DFT results

| crystal | symmetry | system | lab value | functional | remark | result |
|---|---|---|---|---|---|---|
| Sc₅In₂N₇ | I4/mmm, No. 139 | -2.25% (001) biaxial strain | - | GGA-PBEsol | - | mean atomic volume 11 Å^3/atom |
| anti-ReO3 copper(I) nitride | - | uniaxial strain ε = -2.4% along [001] | unstrained Cu3N (anti-ReO3, Pm-3m): optical gap = 1.92 eV (UV-vis absorption) | GGA-PBE | doubtful: so small a gap may close between the k-points | theoretical bandgap energy 0.0 eV |